DFT results

We ran DFT-r2SCAN on the Na_In defect in indium monophosphide (N↑ − N↓ equivalent to 1 μB at q = -1 and 0 μB at q = -2) (remark: from an extrapolated curve; such values missed their lab check) and found that its relaxation energy (charge -1, from the geometry of charge -2) is 0.11 eV and its Huang Rhys factor (charge -1, from the geometry of charge -2) is 11.

We ran DFT-r2SCAN on the W_Hf–H_i center in ordered Hf0.5Zr0.5O2 in Pc (total spin moment of 1 μB in the +2 charge state and 2 μB in the +1 charge state, with a metastable structure in the +1 charge state) (remark: the pair isn't bound at some charges; such values missed their lab check) and found that its relaxation energy (charge +2, from the geometry of charge +1) is 0.85 eV, its Huang Rhys factor (charge +2, from the geometry of charge +1) is 16, its effective phonon energy (charge +2, along the +2/+1 configuration coordinate) is 46 meV, its relaxation energy (charge +1, from the geometry of charge +2) is 0.84 eV, its Huang Rhys factor (charge +1, from the geometry of charge +2) is 16 and its effective phonon energy (charge +1, along the +2/+1 configuration coordinate) is 45 meV.

When a substitutional vanadium impurity at the Al site in alpha-aluminum(III) oxide in R-3c (N↑ − N↓ equivalent to 0 μB at q = +2 and 1 μB at q = +1) is calculated with DD-r2SCAN (remark: such values missed their lab check), the relaxation energy (charge +2, from the geometry of charge +1) is 1.31 eV, the Huang Rhys factor (charge +2, from the geometry of charge +1) is 17, the effective phonon energy (charge +2, along the +2/+1 configuration coordinate) is 71 meV, the relaxation energy (charge +1, from the geometry of charge +2) is 1.44 eV, the Huang Rhys factor (charge +1, from the geometry of charge +2) is 18 and the effective phonon energy (charge +1, along the +2/+1 configuration coordinate) is 71 meV.

When the As_Si–Cl_C center in 4H-carborundum (on the hexagonal site of Si and the quasi-cubic site of C, magnetic moment 0 μB at charge +2 and 1 μB at charge +1, metastable configuration at charge +1) is calculated with DFT-r2SCAN (remark: such values missed their lab check), the relaxation energy (charge +2, from the geometry of charge +1) is 0.66 eV, the Huang Rhys factor (charge +2, from the geometry of charge +1) is 13, the effective phonon energy (charge +2, along the +2/+1 configuration coordinate) is 48 meV, the relaxation energy (charge +1, from the geometry of charge +2) is 0.36 eV, the Huang Rhys factor (charge +1, from the geometry of charge +2) is 7.5 and the effective phonon energy (charge +1, along the +2/+1 configuration coordinate) is 40 meV.

When As on Ga's site in β-Ga2O3 in C2/m (on the Ga site with 6 O neighbours at a mean 2.00 Å, net spin 1 μB at charge +1 and 0 μB at charge 0, in a metastable form at charge +1) is calculated with DFT-r2SCAN (remark: one charge is never the lowest (negative U); such values missed their lab check), the relaxation energy (charge +1, from the geometry of charge 0) is 1.11 eV, the Huang Rhys factor (charge +1, from the geometry of charge 0) is 24, the effective phonon energy (charge +1, along the +1/0 configuration coordinate) is 39 meV, the relaxation energy (charge 0, from the geometry of charge +1) is 1.08 eV, the Huang Rhys factor (charge 0, from the geometry of charge +1) is 24 and the effective phonon energy (charge 0, along the +1/0 configuration coordinate) is 38 meV.

We ran DFT-HSE06 on the Hf_In–O_i center in indium gallium zinc oxide in P2/m (cation-ordered structure, In site coordinated by 6 O, average distance 2.19 Å, total magnetic moment 1 μB for q = +2 and 0 μB for q = +1) (remark: from an extrapolated curve; such values missed their lab check) and found that its relaxation energy (charge +2, from the geometry of charge +1) is 1.24 eV and its Huang Rhys factor (charge +2, from the geometry of charge +1) is 40.

When the Mg_Sn defect in tetragonal rutile tin(IV) oxide (N↑ − N↓ equivalent to 3 μB at q = +1 and 2 μB at q = 0) is calculated with DFT-HSE06 (remark: the same atoms are lower as another defect; the spin is unsure; from an extrapolated curve; such values missed their lab check), the relaxation energy (charge +1, from the geometry of charge 0) is 0.93 eV and the Huang Rhys factor (charge +1, from the geometry of charge 0) is 25.

We ran DFT-r2SCAN on S on O's site next to a vacancy of O in monoclinic HfO2 in P21/c (on the O site with 3 Hf neighbours at a mean 2.08 Å and the O site with 3 Hf neighbours at a mean 2.08 Å, net spin 1 μB at charge +3 and 0 μB at charge +2, in a metastable form at charge +2) (remark: it has rearranged away from the named sites; one charge is never the lowest (negative U); from an extrapolated curve; such values missed their lab check) and found that its relaxation energy (charge +3, from the geometry of charge +2) is 0.88 eV and its Huang Rhys factor (charge +3, from the geometry of charge +2) is 25.

We ran DFT-HSE06 on the Sr_Zr defect in monoclinic zirconium(IV) oxide (N↑ − N↓ equivalent to 1 μB at q = +1 and 0 μB at q = 0) (remark: the same atoms are lower as another defect; from an extrapolated curve; such values missed their lab check) and found that its relaxation energy (charge +1, from the geometry of charge 0) is 1.25 eV and its Huang Rhys factor (charge +1, from the geometry of charge 0) is 38.

When the Tc_Ti defect in rutile titanium(IV) oxide (N↑ − N↓ equivalent to 1 μB at q = +2 and 2 μB at q = +1) is calculated with DD-r2SCAN (remark: depends on the cell's size; such values missed their lab check), the relaxation energy (charge +2, from the geometry of charge +1) is 0.86 eV, the Huang Rhys factor (charge +2, from the geometry of charge +1) is 19, the effective phonon energy (charge +2, along the +2/+1 configuration coordinate) is 36 meV, the relaxation energy (charge +1, from the geometry of charge +2) is 0.91 eV, the Huang Rhys factor (charge +1, from the geometry of charge +2) is 21 and the effective phonon energy (charge +1, along the +2/+1 configuration coordinate) is 35 meV.